First-principles data

[RPBE] rhombohedral Al₂NP [R3m, rhombohedral], (11-20) face, film 3.4 angstroms in thickness: calculated smallest direct gap = 2.788 eV
[DFT-PBEsol] hexagonal N₂NbZr [P-6m2, hexagonal], carbon at the nitrogen position (C_N), 1 out of 18: lattice constant a = 3.051 Å, lattice constant c = 5.500 Å, mean distance from the doped site to its 6 nearest neighbours = 2.232 Å, change in volume per atom = 0.336 %